Calculated properties

r2SCAN gives Ti8CN3 in Cmmm a ρ$_{calc}$ of 4.85 g/cc, an energy above the lowest-energy combination of other phases of 0 meV per atom, a cohesive energy of 6.24 eV per atom and a DOS(E$_F$) of 0.45 per eV per atom.
r2SCAN+rVV10 gives Cu7As in P-6m2 a ρ$_{calc}$ of 9.06 g/cc, an energy above the lowest-energy combination of other phases of 33 meV per atom, a cohesive energy of 3.97 eV per atom and a DOS(E$_F$) of 0.27 per eV per atom. Experiment gives Cu7As (algodonite, orthorhombic) a density of 8.6 g/cm³.
r2SCAN predicts that monoclinic C$_2$Pr$_2$Te in C2/c, No. 15 has a ρ$_{calc}$ of 6.22 g/cc, an energy above the lowest-energy combination of other phases of -63 meV per atom and a DOS(E$_F$) of 0.24 per eV per atom.
r2SCAN+rVV10 predicts that tetragonal S$_4$SeZn$_5$ in I$\bar{4}$m2, No. 119 has a ρ$_{calc}$ of 4.44 g/cc, an energy above the lowest-energy combination of other phases of 6 meV per atom and a cohesive energy of 3.27 eV per atom.